Calculated properties

When a C atom (bonded to O and Ru, and to Ti of the surface) of intact adsorbed tricarbonyl(1,3-cyclohexadiene)ruthenium on bare TiN(100) (coverage 0.86 per nm²) is calculated with PBEsol ΔSCF on r2SCAN+rVV10 geometries (remark: its lab check passed, but had no case like this), the C 1s XPS peak position on a Fermi-referenced binding-energy scale calibrated with one measured line is 285.08 eV.